{"compound": "ZnSc6Se3S2", "space_group": "C2/m", "method": "r2SCAN meta-GGA", "ΔE_f [eV/atom]": -1.67}
{"compound": "calcium lanthanum copper oxide (CaLaCu₂O₅)", "space_group": "P4/mmm, tetragonal", "method": "r2SCAN meta-GGA", "mean Cu spin magnetic moment including the spin polarization it induces [Bohr magnetons]": 0.85}
{"compound": "As1 B1 Ni3", "space_group": "C2/m, monoclinic", "method": "r2SCAN meta-GGA", "unscreened plasma frequency [eV]": 3.51, "rms Fermi velocity ⟨v_F²⟩^(1/2) [×10⁵ m/s]": 3.77, "ρλ [×10⁻¹⁶ Ω m²]": 15.9, "minimum plasma frequency [eV]": 3.05, "maximum plasma energy ħω_p [eV]": 4.20, "best-axis ρλ [×10⁻¹⁶ Ω m²]": 11.4}
{"compound": "palladium iridium telluride (Pd₃IrTe₈)", "space_group": "C2/m, monoclinic", "method": "r2SCAN+rVV10", "volume [Å^3/atom]": 24.5}
{"compound": "ZnP2S6", "space_group": "C2/c", "method": "r2SCAN meta-GGA", "Pugh's ratio B/G": 1.44, "compressional wave velocity [km s⁻¹]": 4.53, "transverse speed of sound [km s⁻¹]": 2.72, "average speed of sound [km s⁻¹]": 3.01, "Debye temperature θ_D [K]": 319, "minimum lattice thermal conductivity [W/(m·K)]": 0.70}
{"compound": "cesium mercury niobium chloride (CsHgNbCl₆)", "space_group": "P312, trigonal", "method": "r2SCAN+rVV10 shifted to the HSE06 gap", "optical absorption edge at 10 μm⁻¹ (direct transitions only) [eV]": 1.64, "η_max of an ideal 0.5 μm thick solar cell (direct transitions only) [%]": 17.7}
{"compound": "C₁₀H₁₀N₆", "space_group": "P1̄, triclinic", "method": "HSE06 hybrid DFT", "theoretical E_g [eV]": 5.51}
{"compound": "CrMn2GaN", "space_group": "P4/mmm", "method": "r2SCAN meta-GGA", "bulk modulus K [GPa]": 122}
{"compound": "thallium copper manganese chloride (TlCuMn₂Cl₆)", "space_group": "C2/c, monoclinic", "method": "r2SCAN+U+rVV10", "theoretical smallest valence-to-conduction band separation at the same k-point [eV]": 2.81, "bandgap calculated with spin–orbit coupling (SOC) [eV]": 2.57}
{"compound": "cadmium zinc chloride (CdZnCl₄)", "space_group": "C2/m, monoclinic", "method": "r2SCAN+rVV10", "effective mass of holes at 2° to the c-axis [m0]": 1.4, "m_h* along b [m0]": 2.2, "effective mass of holes at 2° to the bc-plane normal [m0]": 5.4}
{"compound": "calcium iron nitride (Ca₃FeN₃)", "space_group": "P6₃/m, hexagonal", "method": "r2SCAN meta-GGA", "main component V_zz of the EFG tensor at Ca [×10²¹ V/m²]": 4.34, "EFG asymmetry parameter η at the Ca site": 0.14, "absolute value of eQV_zz/h at the calcium nucleus [MHz]": 4.28, "highest-frequency Ca NQR line [MHz]": 0.915, "main component V_zz of the EFG tensor at Fe [×10²¹ V/m²]": 1.69, "EFG asymmetry parameter η at the Fe site": 0.00}
{"compound": "Hf-Zr-Fe compound Hf₆Zr₂Fe", "space_group": "P6̄2m, hexagonal", "method": "r2SCAN meta-GGA", "theoretical E_g [eV]": 0.00}